Simulation summary

Calculations on the band of the antisymmetric N-H stretch of hydrogen-bonded NH2 bonded to two Si (one mode per cell) at the reacting site after the step N-MoF5* + NH3 → N-MoF4(NH2)* + HF (earlier: MoF6 binds at N-H and loses F as HF; one surface proton had also moved) on β-Si3N4(0001) (NH2: 6.0 nm⁻², NH: 6.0 nm⁻²) (1.5 nm² supercell) with PBEsol (remark: the product may have lower forms) yield a mean bond distance of the stretching bonds of 1.063 Å.
With HSE06 on r2SCAN geometries, we obtain for a Ga atom (bonded to 4 O; 3.66 Å from the defect) at an O vacancy (charge 0; the missing O was bonded to 2 In and 1 Ga; nearest metals In at 1.4 Å, Ga at 1.7 Å, In at 2.2 Å, Ga at 3.7 Å and Ga at 3.7 Å) in a-InGaZnO4 (remark: such values missed their lab check; a learned potential made the glass) a ⁷¹Ga quadrupolar coupling constant C_Q of 10.7 MHz.
Calculations on the aqueous cleavage of the Ge-O bond of Ge(OH)3-OSiH3 (a cluster model of SiGe's oxide) by acid hydrolysis with H3O⁺ (3 further explicit waters, etchant at 1 mol/L, an alternative to the lowest path found, associative path) with r2SCAN-D4/SMD//B3LYP-D4 (remark: this method missed its lab check; probably too high, as the hydronium must stay beside the bond) yield a ΔG‡ at 25 °C (maximum rise in G from the reactants or any prior minimum) of 58.5 kJ/mol.
Calculations on the reaction CH2CNCH2* → CH2NCCH* + H* on Ni/Si-terminated NiSi(111) with optB88-vdW//rev-vdW-DF2 (remark: the same calculation in rev-vdW-DF2 missed its lab check; the surface itself rearranges) yield an energy barrier for the surface reaction from the adsorbed initial state of 1.06 eV.
With one-shot HSE06 on r2SCAN+rVV10 orbitals and geometries, we obtain for a freestanding (112)-oriented tetragonal ZrO2 (P42/nmc) thin film with a thickness of 5 cation layers (clean slab with symmetry constraints, indexed to a 3.6 × 3.6 × 5.2 Å bulk cell) (remark: not checked against measurements; keeps its phase only while its symmetry is held; the k-mesh can miss a band edge) an E_vac − E_CBM(bulk) averaged over both faces of 1.47 eV.
Calculations on SiFI3 adsorbed on Si/Ti-terminated Ti5Si3(0001) with detailed balance with unit sticking on rev-vdW-DF2 (remark: this method missed its lab check on binding energies; some starts fell apart, so it may be short-lived) yield a log10(kd/s⁻¹) for desorption at 200 °C of -3.9, a log10(kd/s⁻¹) for desorption at 300 °C of -0.5 and a log10(kd/s⁻¹) for desorption at 400 °C of 1.9.
Calculations on N overlayer of adatoms on Al-terminated Al3Ti(110) (1.4 nm² surface supercell) with rev-vdW-DF2 (remark: the surface itself rearranges; lies above a mixture of thinner and denser layers in rev-vdW-DF2; may be far too high, as forms that rebuild the surface were set aside) yield a Φ(θ = 10.7 nm⁻²) of 4.46 eV, a mean net charge per adsorbate from Bader analysis, coverage 10.7 per nm² of -2.17 e and a Φ(θ = 13.6 nm⁻²) of 5.01 eV.
Calculations on an interstitial phosphorus atom in calcium fluoride in Fm-3m, cubic with r²SCAN (remark: this charge state isn't settled) yield a nearest-neighbor P-Ca distance (charge state -3) of 2.49 Å.
With RPBE//r2SCAN+rVV10, we obtain for the reaction Zr* + 4 F* + Si(CH3)3(OCH3)(g) → ZrF3(OCH3)(g) + SiF(CH3)3(g) at the added Zr atom (originally bonded to 6 F) on β-ZrF4(100) with one added ZrF4 unit (1.54 nm² cell) (remark: r2SCAN+rVV10 missed its lab check on which materials etch) a total reaction energy per atom removed of -0.40 eV.
Calculations on an O atom (bonded to 2 In and 2 Zn; 3.15 Å from the defect) at interstitial H (charge -1; as H on metal; nearest metals Zn at 1.7 Å, Zn at 1.7 Å, In at 3.0 Å, In at 3.2 Å and Ga at 3.3 Å) in amorphous In-Ga-Zn oxide (In:Ga:Zn = 3:1:2) with r²SCAN (remark: not checked against measurements; a learned potential made the glass; the structure isn't a minimum in HSE06; usually not the lowest form at this charge; includes a lasting rearrangement of the glass; without the cell's charged background, about 0.2 eV higher per unit of positive charge; with the core hole its sign may differ) yield an initial-state O 1s core-level binding energy shift relative to the O average in the defect-free film of 0.02 eV and a change in the atom's initial-state O 1s binding energy on introducing the defect of -0.04 eV.
With transition-state theory on r2SCAN-D4//PBE0-D3(BJ), we obtain for the gas-phase reaction TiCp(OMe)3 + H2O → TiCp(OH)(OMe)2 + MeOH (remark: not checked against measurements; the barrier from the reactants' complex may be much higher) a decadic logarithm of the rate per molecule (s⁻¹) at T = 200 °C with 100 Pa of the co-reactant of -0.9, a decadic logarithm of the rate per molecule (s⁻¹) at T = 300 °C with 100 Pa of the co-reactant of -0.5 and a decadic logarithm of the rate per molecule (s⁻¹) at T = 400 °C with 100 Pa of the co-reactant of -0.1.
With HSE06-D3//r2SCAN+rVV10, we obtain for Si2Cl6/α-quartz SiO2(0001) (bare, Si–O–Si-terminated) (molecular adsorption, coverage 0.70 nm⁻²) (remark: not checked against measurements) an adsorption energy (negative if bound) of -0.62 eV.
Calculations on an O atom (bonded to 1 In and 3 Zn; 2.99 Å from the defect) at an O vacancy holding one H (charge -1; as H on metal; the missing O was bonded to 1 Ga and 3 Zn; nearest metals Zn at 1.4 Å, Zn at 1.4 Å, Zn at 1.6 Å, Zn at 3.4 Å and Zn at 3.4 Å) in amorphous In-Ga-Zn oxide (In:Ga:Zn = 1:3:6) with r²SCAN (remark: such values missed their lab check; a learned potential made the glass; metals trap two of the electrons, and in HSE06 such forms are almost never as stable as charge +1; the sign means little, as η is near 1) yield a C_Q(¹⁷O) of -1.93 MHz and an asymmetry parameter η of the electric field gradient tensor of 0.98.
With PBE0-D3(BJ)//ωB97X-D3(BJ), we obtain for the gas-phase dissociation Ni(CO)2(NMe3) → Ni(CO)2 + NMe3 (remark: not checked against measurements) a BDE at 0 K of 1.01 eV.
With harmonic transition-state theory on r2SCAN+rVV10//rev-vdW-DF2, we obtain for the loss of one H atom from adsorbed PH3 to the Ru(0001) surface, leaving PH2* and H* (remark: the same calculation in rev-vdW-DF2 missed its lab check on barriers; the saddle is mainly another motion than the bond's breaking) a log10(kf/s⁻¹) at 200 °C of 11.5, a log10(kf/s⁻¹) at 300 °C of 11.6, a log10(kf/s⁻¹) at 400 °C of 11.6, a 300 °C reverse rate constant per site at unit coverages, log10(k/s⁻¹) of -0.7 and a log10 of the reactive sticking coefficient at 300 °C of 0.0.
With r2SCAN+rVV10//rev-vdW-DF2, we obtain for solid W(iPr-amd)(C5Me5)(NtBu) (crystal of discrete molecules packed in Pnma, primitive cell of 4 f.u.) (remark: the same calculation in rev-vdW-DF2 missed its lab check on differences between like compounds) a static sublimation energy without vibrational contributions of 134.1 kJ/mol and a molar enthalpy of sublimation at T = 298 K, taken as the electronic sublimation energy minus 2RT of 129.1 kJ/mol.
Calculations on an ordered monolayer of the alkyne C14H26 (R-C≡CH → RCC* + ½ H2, R = dodecyl) on adsorbate-free TiN(100) (coverage 3.2 molecules nm⁻², 2 per surface cell) with rev-vdW-DF2 (remark: this kind of calculation missed its lab check; such changes were mostly too negative) yield a work function shift ΔΦ on coating of 0.72 eV.
With scalar-relativistic CCSD(T), we obtain for a free pair of neutral zirconium and barium atoms (head-on approach along the lowest potential curve found, at the stated c.m. energy) (remark: not checked against measurements) a minimum approach distance at an energy of 3000 eV of 0.508 Å.
Calculations on an m-HfO2 (001) slab in vacuum (P21/c, 6 cation layers) (uncovered surfaces, 2×1 periodic cell) with r2SCAN+rVV10 (remark: not checked against measurements) yield an avg. bond length (cation layer no. 1 from the surface, top/bottom avg.) of 2.054 Å, an avg. bond length (cation layer no. 2 from the surface, top/bottom avg.) of 2.114 Å and an avg. bond length (cation layer no. 3 from the surface, top/bottom avg.) of 2.121 Å.
Calculations on Li2AgSn in F-43m ((110) top surface, current along [1-10], single crystal with fully diffuse surfaces) with r2SCAN + a Boltzmann size-effect model (remark: not checked against measurements; its bulk resistivity comes from a calculation that missed its lab check) yield an electrical resistivity at T = 295 K for a square cross-section interconnect line with 5 nm width of 33.8 micro-ohm cm, an electrical resistivity at T = 295 K for a square cross-section interconnect line with 10 nm width of 21.1 micro-ohm cm and an electrical resistivity at T = 295 K for a square cross-section interconnect line with 20 nm width of 14.7 micro-ohm cm.
With r2SCAN+rVV10, we obtain for a regular Ge-Ge bond near the interface of GeO2 on Ge(001) (1.1 Å into the Ge from interface 1, total charge 0, reaction: Ge-Ge + H2 → Ge-H + H-Ge) (remark: one path at one site in one model; the reactants have a lower arrangement; not checked against measurements) an initial-state energy relative to the isolated neutral site and gas-phase H2 of 0.62 eV.
With ωB97M-V//ωB97X-D3(BJ), we obtain for the gas-phase dissociation LaCl3(SMe2)⁻ → LaCl2(SMe2) + Cl⁻ (remark: not checked against measurements) a fragmentation energy at 0 K of 2.82 eV.
With HSE06, we obtain for oxygen vacancy near the interface of (0001)-oriented Al0.25Ga0.75N with Al2O3 (3.6 Å into amorphous Al2O3 from interface 1 (Ga face, (0001), of Al0.25Ga0.75N), site bonded to 3 Al, EF at the Al0.25Ga0.75N VBM, relative to O2 molecules) (remark: one site in one model; includes a wider rearrangement of the stack; not converged with the cell's size; a lower structure may be missing; not checked against measurements) a ΔEf, charge state +2 of 0.16 eV.
With rev-vdW-DF2//r2SCAN+rVV10, we obtain for the reaction Ru(tmm)(CO)3 → C7H5O3Ru* + H* (by C-H scission; Ru(tmm)(CO)3 = tricarbonyl(trimethylenemethane)ruthenium) at a full inhibitor layer of acetic acid (bound by AcOH → C2H3O2* + ½ H2; 7.4 per nm²) on clean W(110) (1.48 nm² surface unit cell) (remark: not checked against measurements; from a constrained structure, not a true saddle; the inhibitors move aside, over an unknown barrier) an energy of the transition state with respect to the separated reactants of 5.08 eV, a barrier height measured from the adsorbed state of 5.39 eV and a ΔETS = ETS(with inhibitor) − ETS(without inhibitor), best site on each surface of 10.08 eV.